Relaxed structures from a DFT study of these cases:
- an O vacancy with added N near the interface of amorphous HfO2 on amorphous Al2O3
- an O vacancy near the interface of amorphous HfO2 on amorphous Al2O3

They can include metastable forms and reference structures, such as a clean host or a free molecule. Learned potentials proposed many of the starting structures, and made any amorphous part.

A periodic cell (Al52Hf40NO157, charge +4, net moment 1 μB), relaxed in HSE06:
250
Lattice="11 0 0 0 11 0 0 0 23.3476" pbc="T T T"
Al 3.327 7.185 0.059
O 0.773 4.516 0.155
Hf 0.078 6.553 0.26
Hf 1.229 9.498 0.324
Hf 4.708 2.254 0.43
O 9.687 3.1 0.516
O 2.46 0.162 0.578
O 3.775 5.476 0.564
O 7.141 7.294 0.573
Hf 8.188 1.858 0.797
Hf 8.103 8.95 1.083
Hf 4.525 10.012 1.052
O 1.805 7.639 1.202
O 10.092 8.234 1.155
O 4.429 7.842 1.388
O 8.604 0.002 1.467
O 7.497 5.023 1.555
O 0.977 1.921 1.665
Hf 5.416 5.794 1.79
O 6.347 9.82 1.8
O 5.086 3.734 1.924
O 4.442 1.105 2.022
O 10.212 5.635 2.011
Hf 0.064 3.742 2.114
O 0.914 9.903 2.333
O 7.098 1.794 2.631
Hf 2.316 0.692 2.746
O 3.486 9.91 2.829
O 1.706 4.39 2.909
Hf 2.96 7.968 3.105
Hf 10.722 8.38 3.129
O 8.488 9.076 3.153
Hf 8.484 5.316 3.29
Hf 7.418 10.916 3.316
O 4.015 6.293 3.409
O 6.644 6.518 3.438
O 9.556 3.523 3.537
Hf 5.263 2.595 3.624
O 1.234 7.205 3.644
O 3.428 1.826 4.099
O 9.473 7.017 4.151
O 7.088 4.035 4.301
O 1.208 0.86 4.42
O 8.938 0.594 4.494
O 4.492 4.19 4.532
Hf 2.583 5.069 4.471
Hf 7.498 8.005 4.695
O 6.346 9.806 4.684
Hf 8.39 2.553 5.016
O 10.801 9.176 4.968
O 6.425 1.644 5.177
Hf 5.773 5.609 5.337
O 3.178 8.257 5.274
Hf 10.727 0.127 5.472
O 1.788 3.544 5.538
O 7.816 6.112 5.634
O 5.772 7.617 5.792
O 1.322 6.094 5.891
Hf 2.547 1.652 6.025
Hf 4.722 9.363 6.012
O 4.113 0.28 6.118
Hf 10.444 7.259 6.084
O 10.275 2.086 6.154
O 10.098 5.181 6.235
O 8.575 8.711 6.197
O 3.896 5.68 6.48
O 1.371 0.071 6.835
O 4.202 2.785 6.763
O 8.187 3.243 6.884
Hf 5.629 1.351 7.127
Hf 0.717 4.261 7.075
Hf 2.62 7.209 7.073
O 6.281 5.055 7.25
O 0.862 8.253 7.296
Hf 8.366 5.193 7.413
O 9.879 10.701 7.439
O 7.689 0.896 7.554
Hf 7.925 9.91 7.606
O 5.877 10.17 7.624
O 1.656 2.537 7.864
O 9.488 7.043 7.859
O 3.709 8.763 7.872
Hf 9.436 1.849 8.032
Hf 4.603 4.327 8.023
O 1.858 5.488 8.302
Hf 0.625 10.003 8.371
O 10.133 3.865 8.489
O 5.934 2.807 8.662
O 4.033 1.001 8.802
O 0.006 0.903 9.404
O 8.399 9.361 9.422
Hf 4.28 10.071 9.432
O 8.259 5.56 9.465
O 4.321 5.931 9.467
Hf 2.069 1.78 9.716
O 3.599 3.486 9.676
O 2.112 10.459 9.685
Hf 9.404 7.396 9.855
O 0.059 8.646 9.911
O 8.85 2.169 9.956
O 5.764 8.621 10.058
Hf 2.459 5.249 10.203
O 5.853 0.161 10.419
Hf 5.156 2.088 10.364
Hf 9.348 4.103 10.384
O 1.243 3.67 10.504
O 2.33 7.249 10.523
O 10.387 5.932 10.948
Hf 4.473 7.359 10.907
Hf 7.217 9.762 11.077
O 3.622 9.215 11.237
Hf 10.121 1.008 11.316
O 3.487 1.431 11.273
Hf 1.497 9.013 11.396
O 8.319 7.894 11.473
O 7.559 4.05 11.627
N 6.66 3.15 11.69
O 1.106 1.489 11.757
O 8.152 0.447 11.878
O 5.379 3.684 11.878
O 10.148 3.036 11.995
O 10.86 10.182 12.071
Al 0.901 3.31 12.204
O 3.482 5.749 12.223
O 5.93 6.643 12.191
Al 10.669 6.218 12.673
Al 2.648 1.258 12.82
Al 5.16 5.225 12.9
Al 7.429 7.321 12.915
O 0.947 7.501 12.856
O 6.846 9.132 12.963
O 0.826 4.934 13.057
O 2.041 10.411 13.192
O 2.21 2.961 13.402
O 8.952 6.061 13.353
Al 8.13 1.283 13.457
Al 2.423 6.614 13.539
O 9.853 0.867 13.645
O 4.097 0.704 13.816
Al 0.277 10.692 13.837
O 6.531 4.619 13.981
O 3.454 8.09 13.958
O 8.56 2.842 14.228
Al 8.254 4.575 14.163
Al 3.452 9.953 14.244
O 6.862 0.519 14.431
O 4.52 5.769 14.547
Al 6.792 9.679 14.618
Al 1.556 4.077 14.715
O 6.782 7.381 14.739
O 0.852 1.191 14.898
Al 10.239 2.171 14.911
Al 5.3 1.194 14.973
Al 4.856 7.532 15.004
O 2.024 5.814 15.11
O 5.104 9.505 15.188
O 10.742 9.681 15.198
O 10.798 3.876 15.264
Al 5.494 4.588 15.395
O 5.198 2.872 15.549
O 8.163 9.269 15.649
O 2.913 10.633 15.808
O 8.383 5.204 15.867
O 2.329 3.132 16.039
Al 8.168 7.417 15.967
Al 2.144 1.259 16.088
O 9.947 7.111 16.134
O 9.578 1.261 16.28
Al 10.208 5.2 16.444
Al 9.318 10.45 16.372
Al 0.048 8.482 16.479
O 5.188 0.753 16.745
O 4.385 7.436 16.693
Al 2.211 6.229 16.851
Al 4.275 10.187 16.971
O 5.91 4.929 17.061
O 1.612 7.918 17.15
Al 5.496 2.412 17.282
O 0.667 5.514 17.371
O 7.225 2.825 17.47
Al 7.682 4.654 17.454
Al 8.549 1.685 17.623
O 7.39 7.211 17.553
O 10.35 9.715 17.626
O 8.024 0.014 17.654
O 2.561 1.489 17.772
Al 2.545 3.339 17.811
O 9.541 4.338 17.921
O 3.207 5.155 17.872
Al 5.657 7.681 17.871
O 5.609 9.444 18
O 3.004 10.036 18.254
O 4.403 3.135 18.483
Al 4.885 5.013 18.549
Al 2.118 8.632 18.71
Al 7.006 10.191 18.79
O 1.163 3.538 18.941
Al 0.169 5.068 19.074
O 9.192 2.061 19.181
O 7.662 5.14 19.169
O 5.331 6.631 19.224
Al 10.701 10.373 19.245
Al 2.683 0.484 19.31
Al 8.063 6.946 19.345
O 9.793 6.819 19.516
O 0.86 0.631 19.552
Al 8.85 3.836 19.645
O 7.726 8.81 19.576
O 0.675 8.98 19.669
O 1.172 6.262 19.97
O 3.07 7.931 19.984
O 6.716 0.45 20.071
Al 0.985 2.31 20.207
O 2.737 1.997 20.309
O 5.343 4.457 20.296
O 9.45 10.776 20.388
Al 3.958 3.212 20.456
Al 0.044 7.548 20.479
Al 8.286 1.288 20.553
O 10.306 4.232 20.559
O 3.794 10.657 20.57
Al 2.716 6.33 20.836
O 7.841 3.041 20.879
Al 5.736 6.108 21.028
O 7.311 6.956 21.075
O 2.994 4.55 21.164
Al 4.005 8.899 21.17
Al 5.311 0.293 21.271
Al 7.286 8.692 21.285
O 5.079 2.242 21.442
O 5.704 9.382 21.491
Al 6.393 3.495 21.665
O 4.343 6.988 21.758
O 0.491 2.421 21.921
Al 9.588 10.647 22.136
O 0.114 8.096 22.18
O 8.52 1.024 22.314
Al 10.414 3.883 22.363
O 6.382 5.098 22.446
O 1.96 6.365 22.471
O 8.441 9.329 22.452
O 9.483 5.56 22.717
O 3.163 8.99 22.812
Al 2.53 4.574 22.94
O 0.137 10.967 22.866
O 5.189 0.359 23.048
O 2.847 2.803 23.245
Al 1.366 1.552 23.281
O 6.631 2.713 23.302
Al 7.805 5.772 23.281

A periodic cell (Al52Hf40NO157, charge +3), relaxed in HSE06:
250
Lattice="11 0 0 0 11 0 0 0 23.3476" pbc="T T T"
Al 3.323 7.177 0.029
O 0.76 4.511 0.147
Hf 0.074 6.546 0.245
Hf 1.205 9.481 0.32
Hf 4.694 2.282 0.433
O 9.676 3.1 0.516
O 3.78 5.466 0.54
O 2.44 0.151 0.582
O 7.129 7.255 0.648
Hf 8.172 1.859 0.795
Hf 4.511 10.015 1.017
O 10.085 8.233 1.148
Hf 8.087 8.94 1.056
O 1.8 7.616 1.186
O 4.416 7.845 1.359
O 8.589 10.996 1.469
O 7.497 4.98 1.569
O 0.959 1.905 1.67
Hf 5.405 5.804 1.789
O 6.334 9.817 1.77
O 5.082 3.745 1.939
O 4.425 1.123 2.019
O 10.21 5.64 2.02
Hf 0.053 3.733 2.103
O 0.934 9.838 2.356
O 7.088 1.788 2.648
Hf 2.318 0.682 2.742
O 3.503 9.914 2.814
O 1.709 4.374 2.874
Hf 2.935 7.979 3.066
Hf 10.71 8.31 3.129
O 8.461 9.04 3.138
Hf 8.47 5.287 3.291
Hf 7.405 10.893 3.297
O 3.987 6.305 3.365
O 9.551 3.503 3.536
O 6.635 6.48 3.468
Hf 5.252 2.597 3.636
O 1.241 7.145 3.618
O 3.416 1.829 4.092
O 9.441 6.985 4.17
O 7.098 4.029 4.338
O 1.204 0.827 4.417
Hf 2.565 5.094 4.426
O 8.918 0.556 4.49
O 4.487 4.215 4.522
Hf 7.469 7.99 4.693
O 6.328 9.787 4.669
Hf 8.377 2.521 5.02
O 10.787 9.13 4.957
O 6.41 1.643 5.201
O 3.144 8.256 5.259
Hf 5.769 5.592 5.39
Hf 10.716 0.087 5.46
O 1.789 3.536 5.484
O 7.795 6.127 5.719
O 5.736 7.607 5.78
O 1.301 6.082 5.869
Hf 2.535 1.642 6.014
Hf 4.693 9.36 6.002
O 4.1 0.276 6.092
O 10.246 2.04 6.133
Hf 10.351 7.254 6.125
O 8.559 8.699 6.197
O 10.071 5.192 6.275
O 3.881 5.679 6.497
O 4.19 2.786 6.749
O 1.352 0.048 6.833
O 8.181 3.217 6.899
Hf 0.746 4.27 7.018
Hf 2.589 7.213 7.048
Hf 5.596 1.343 7.159
O 6.253 5.04 7.312
O 0.804 8.218 7.313
O 9.858 10.673 7.432
Hf 8.336 5.151 7.473
O 7.664 0.876 7.61
Hf 7.899 9.887 7.626
O 5.856 10.149 7.61
O 1.665 2.533 7.828
O 9.394 7.031 7.914
O 3.678 8.763 7.857
Hf 9.432 1.808 8.028
Hf 4.546 4.308 8.053
O 1.847 5.484 8.294
O 10.218 3.807 8.396
Hf 0.61 9.985 8.378
O 3.993 0.969 8.745
O 5.872 2.809 8.683
O 0.006 0.87 9.386
O 8.378 9.338 9.435
Hf 4.281 10.073 9.443
O 4.29 5.895 9.494
O 8.372 5.41 9.571
Hf 2.091 1.726 9.667
O 3.487 3.466 9.702
O 2.106 10.443 9.682
Hf 9.405 7.403 9.901
O 0.038 8.66 9.936
O 8.93 2.231 9.958
O 5.75 8.598 10.047
Hf 2.399 5.269 10.218
Hf 9.716 4.088 10.303
O 5.862 0.155 10.397
Hf 5.178 2.133 10.442
O 1.032 3.752 10.484
O 2.319 7.266 10.484
Hf 4.463 7.344 10.91
O 10.486 6.007 10.968
Hf 7.202 9.755 11.102
O 3.487 1.358 11.221
O 3.62 9.206 11.246
Hf 10.131 0.989 11.33
Hf 1.508 9.012 11.422
O 8.304 7.878 11.499
O 1.134 1.516 11.708
O 8.247 0.346 11.844
N 6.553 3.102 11.797
O 5.253 3.707 11.873
O 10.119 3.021 12.041
O 10.92 10.192 12.092
Al 0.891 3.289 12.229
O 3.455 5.778 12.217
O 5.935 6.608 12.181
Al 10.684 6.218 12.713
Al 2.663 1.225 12.78
O 6.494 2.084 12.824
Al 5.157 5.197 12.896
Al 7.406 7.312 12.941
O 0.967 7.499 12.875
O 6.825 9.124 12.996
O 0.814 4.907 13.077
O 2.077 10.427 13.244
O 8.951 6.017 13.341
Al 8.106 1.341 13.411
O 2.237 2.948 13.384
O 9.872 0.895 13.628
Al 2.454 6.643 13.554
O 4.173 0.68 13.689
O 3.487 8.099 13.947
Al 0.295 10.716 13.869
O 6.541 4.575 14.003
Al 8.266 4.564 14.223
Al 5.555 1.545 14.259
O 8.634 2.859 14.303
Al 3.558 9.998 14.271
O 4.516 5.699 14.53
O 6.967 0.473 14.55
Al 1.579 4.105 14.715
O 6.784 7.312 14.74
Al 6.797 9.694 14.668
O 0.882 1.212 14.913
Al 10.252 2.176 14.937
Al 4.859 7.498 14.998
O 2.04 5.842 15.102
O 5.125 9.431 15.223
O 10.753 9.685 15.2
O 10.851 3.88 15.312
Al 5.472 4.498 15.402
O 5.239 2.715 15.574
O 8.171 9.215 15.675
O 3.095 10.802 15.809
O 8.418 5.226 15.893
O 2.413 3.189 16.018
Al 8.175 7.378 15.969
Al 2.206 1.341 16.067
O 9.968 7.109 16.131
O 9.63 1.248 16.309
Al 9.299 10.441 16.394
Al 10.268 5.228 16.462
Al 0.054 8.487 16.481
O 4.276 7.245 16.651
Al 2.338 6.285 16.841
O 5.896 4.908 17.046
O 1.622 7.946 17.146
Al 4.29 10.297 17.08
Al 5.557 2.308 17.34
O 0.748 5.544 17.361
O 5.385 0.621 17.544
O 7.273 2.869 17.461
Al 7.681 4.709 17.469
O 7.346 7.137 17.526
Al 8.564 1.69 17.615
O 10.355 9.705 17.63
O 8.036 0.022 17.65
O 2.558 1.539 17.764
Al 2.568 3.374 17.811
Al 5.582 7.556 17.814
O 3.211 5.146 17.928
O 9.6 4.426 17.97
O 5.487 9.267 17.959
O 2.924 10.072 18.242
O 4.428 3.139 18.492
Al 4.896 4.957 18.562
Al 6.756 10.335 18.633
Al 2.084 8.656 18.714
O 1.174 3.532 18.936
Al 0.201 5.045 19.036
O 9.186 2.085 19.183
O 7.657 5.165 19.19
O 5.299 6.581 19.217
Al 10.684 10.386 19.239
Al 2.672 0.514 19.292
Al 7.995 7.038 19.325
O 0.844 0.652 19.535
O 9.707 6.973 19.542
O 7.563 8.918 19.47
Al 8.849 3.864 19.655
O 0.671 9.012 19.703
O 1.117 6.279 19.974
O 3.053 7.932 19.964
O 6.697 0.458 20.114
Al 0.973 2.314 20.204
O 2.726 2 20.323
O 5.349 4.448 20.328
Al 3.956 3.209 20.449
O 9.449 10.789 20.4
Al 8.271 1.284 20.543
Al 0.005 7.581 20.481
O 10.317 4.25 20.563
O 3.781 10.662 20.552
Al 2.69 6.329 20.803
O 7.852 3.052 20.897
Al 5.735 6.127 21.018
O 7.255 7.054 21.043
O 2.975 4.55 21.142
Al 7.239 8.804 21.186
Al 3.98 8.909 21.155
Al 5.285 0.315 21.277
O 5.062 2.259 21.467
O 5.653 9.411 21.564
Al 6.391 3.511 21.662
O 4.322 6.99 21.741
O 0.474 2.411 21.921
Al 9.57 10.652 22.139
O 0.115 8.105 22.195
O 8.505 1.031 22.322
Al 10.402 3.877 22.353
O 6.408 5.126 22.435
O 8.405 9.335 22.427
O 1.948 6.354 22.455
O 9.472 5.562 22.724
O 3.126 8.989 22.797
Al 2.518 4.572 22.919
O 0.113 10.966 22.889
O 5.166 0.395 23.057
O 2.824 2.803 23.249
Al 1.348 1.541 23.281
O 6.623 2.737 23.312
Al 7.807 5.757 23.314

A periodic cell (Al52Hf40NO157, charge +2, net moment 1 μB), relaxed in HSE06:
250
Lattice="11 0 0 0 11 0 0 0 23.3476" pbc="T T T"
Al 3.318 7.169 0.02
O 0.761 4.52 0.149
Hf 0.069 6.558 0.228
Hf 1.196 9.496 0.339
Hf 4.701 2.306 0.437
O 2.422 0.171 0.548
O 9.679 3.091 0.519
O 3.778 5.461 0.528
O 7.139 7.255 0.641
Hf 8.177 1.851 0.801
Hf 4.532 10 0.964
O 10.09 8.246 1.141
Hf 8.093 8.938 1.061
O 1.755 7.605 1.176
O 4.428 7.836 1.329
O 8.591 10.987 1.469
O 7.492 4.987 1.592
O 0.983 1.935 1.677
Hf 5.382 5.821 1.828
O 6.336 9.815 1.78
O 4.431 1.153 2.005
O 5.085 3.759 1.953
O 10.215 5.672 2.029
Hf 0.075 3.768 2.124
O 0.933 9.82 2.373
Hf 2.359 0.712 2.729
O 7.1 1.776 2.661
O 3.486 9.945 2.675
O 1.679 4.404 2.977
Hf 2.936 8.019 3.067
Hf 10.722 8.256 3.128
O 8.465 9.017 3.146
Hf 8.46 5.28 3.322
O 3.96 6.308 3.333
Hf 7.404 10.872 3.322
O 9.552 3.502 3.531
O 6.625 6.473 3.505
Hf 5.286 2.632 3.662
O 1.256 7.118 3.694
O 3.466 1.831 4.103
O 9.459 6.969 4.2
O 7.091 3.998 4.341
O 1.256 0.836 4.418
O 8.95 0.538 4.481
Hf 2.588 5.175 4.505
O 4.506 4.258 4.553
Hf 7.505 7.96 4.728
O 6.39 9.76 4.731
Hf 8.382 2.498 5.014
O 3.246 8.462 4.999
O 10.814 9.108 4.963
O 6.44 1.615 5.213
Hf 10.759 0.076 5.435
O 1.879 3.538 5.5
Hf 5.779 5.581 5.495
O 7.803 6.057 5.716
O 5.778 7.584 5.854
Hf 2.601 1.615 6.021
Hf 4.664 9.304 6.016
O 4.167 0.265 6.075
O 10.272 2.032 6.134
O 1.409 6.098 6.057
Hf 10.514 7.232 6.132
O 10.116 5.163 6.191
O 8.604 8.63 6.236
O 3.886 5.674 6.612
O 1.38 0.026 6.816
O 4.279 2.789 6.782
O 8.191 3.195 6.888
Hf 0.735 4.205 6.982
Hf 5.623 1.299 7.219
O 6.327 5.011 7.404
O 0.911 8.204 7.374
O 9.876 10.655 7.396
Hf 8.418 5.125 7.459
O 7.692 0.869 7.612
Hf 2.606 6.991 7.623
Hf 7.902 9.873 7.577
O 5.864 10.17 7.667
O 1.647 2.484 7.795
O 9.518 6.962 7.91
O 3.715 8.721 7.869
Hf 9.45 1.783 8.023
Hf 4.653 4.202 8.162
O 10.197 3.783 8.358
O 1.59 5.377 8.443
Hf 0.621 9.977 8.352
O 3.864 0.905 8.611
O 5.87 2.688 8.887
O 4.136 5.95 9.265
O 10.993 0.857 9.367
O 8.381 9.292 9.368
Hf 4.297 10.105 9.408
Hf 2.178 1.726 9.604
O 3.356 3.518 9.637
O 8.439 5.396 9.594
O 2.101 10.418 9.702
Hf 9.386 7.387 9.891
O 10.995 8.679 9.932
O 8.932 2.257 9.974
O 5.765 8.587 9.957
O 2.319 7.318 10.089
Hf 9.809 4.068 10.285
Hf 2.365 5.2 10.29
O 5.861 0.126 10.371
O 0.988 3.697 10.479
Hf 4.448 7.354 10.747
Hf 5.43 2.207 10.846
O 10.579 6.017 10.928
Hf 7.192 9.75 11.021
O 3.619 1.445 11.209
O 3.626 9.145 11.221
Hf 10.174 0.96 11.31
Hf 1.517 9.02 11.337
O 8.188 7.848 11.443
O 1.214 1.461 11.647
O 5.216 4.007 11.551
O 8.298 0.291 11.747
O 10.166 2.99 12.066
O 3.418 5.943 12.084
O 5.858 6.737 12.142
O 10.954 10.165 12.076
Al 0.947 3.188 12.217
Al 10.993 6.182 12.61
Al 2.725 1.18 12.736
O 6.462 1.941 12.658
Al 5.189 5.227 12.746
O 1.158 7.486 12.777
Al 7.207 7.545 12.941
O 1.037 4.845 12.966
O 6.746 9.276 12.976
O 2.089 10.437 13.224
Al 8.047 1.249 13.322
O 2.264 2.847 13.403
N 9.341 5.821 13.468
O 9.855 0.84 13.585
Al 2.607 6.646 13.579
O 4.205 0.634 13.662
O 8.744 6.968 13.83
O 6.569 4.643 13.904
Al 0.302 10.688 13.861
O 3.477 8.158 14.015
Al 5.612 1.514 14.161
O 8.565 2.737 14.284
Al 8.257 4.413 14.259
Al 3.533 10.029 14.291
O 4.455 5.697 14.393
O 6.993 0.45 14.592
Al 1.594 4.083 14.687
Al 6.742 9.688 14.722
O 6.57 7.48 14.768
O 0.833 1.198 14.913
Al 10.219 2.124 14.892
Al 4.796 7.548 15.041
O 2.021 5.843 15.085
O 10.824 3.87 15.222
O 10.765 9.646 15.188
Al 5.445 4.513 15.291
O 5.061 9.521 15.322
O 5.266 2.726 15.462
O 8.174 9.196 15.647
Al 8.18 7.348 15.835
O 3.034 10.836 15.801
O 8.39 5.194 15.855
O 2.394 3.196 16.015
Al 2.157 1.352 16.062
O 9.963 7.074 16.203
O 9.615 1.233 16.295
Al 10.262 5.213 16.445
Al 9.278 10.428 16.374
Al 0.032 8.468 16.496
O 4.239 7.213 16.665
Al 2.315 6.271 16.842
O 5.854 4.901 16.96
Al 4.294 10.304 17.025
O 1.603 7.927 17.151
Al 5.54 2.324 17.254
O 0.748 5.492 17.341
O 7.256 2.879 17.412
Al 7.642 4.728 17.433
O 5.359 0.642 17.504
O 7.349 7.105 17.452
O 8.008 0.012 17.622
Al 8.531 1.681 17.583
O 10.342 9.715 17.62
O 2.513 1.547 17.759
Al 2.548 3.377 17.813
Al 5.595 7.555 17.782
O 9.584 4.415 17.943
O 3.189 5.146 17.939
O 5.478 9.266 17.949
O 2.931 10.072 18.215
O 4.425 3.141 18.439
Al 4.888 4.954 18.519
Al 6.747 10.323 18.621
Al 2.088 8.66 18.698
O 1.156 3.528 18.945
Al 0.178 5.039 19.03
O 9.159 2.071 19.15
O 7.635 5.155 19.154
O 5.311 6.573 19.178
Al 10.68 10.386 19.232
Al 2.676 0.509 19.27
Al 7.993 7.031 19.28
O 7.562 8.907 19.444
O 0.848 0.641 19.549
O 9.706 6.948 19.512
Al 8.831 3.852 19.623
O 0.664 9.004 19.679
O 3.049 7.929 19.948
O 1.11 6.27 19.958
O 6.689 0.442 20.099
Al 0.986 2.305 20.207
O 2.74 1.999 20.299
O 5.342 4.446 20.297
Al 3.963 3.215 20.432
O 9.442 10.785 20.391
Al 8.261 1.276 20.528
Al 10.997 7.573 20.458
O 3.78 10.655 20.538
O 10.287 4.245 20.553
Al 2.687 6.323 20.785
O 7.837 3.039 20.866
Al 5.739 6.12 20.991
O 7.253 7.049 21.001
O 2.971 4.545 21.128
Al 3.976 8.9 21.145
Al 7.235 8.793 21.169
Al 5.28 0.32 21.264
O 5.066 2.265 21.448
O 5.649 9.404 21.564
Al 6.394 3.507 21.651
O 4.323 6.982 21.716
O 0.478 2.419 21.918
Al 9.553 10.646 22.135
O 0.089 8.094 22.169
O 8.494 1.032 22.311
Al 10.389 3.878 22.355
O 6.422 5.123 22.405
O 1.948 6.356 22.435
O 8.389 9.331 22.419
O 9.459 5.546 22.729
O 3.117 8.979 22.786
Al 2.517 4.577 22.907
O 0.088 10.959 22.895
O 5.177 0.417 23.04
O 2.829 2.813 23.239
Al 1.35 1.56 23.286
O 6.634 2.746 23.31
Al 7.799 5.74 23.334
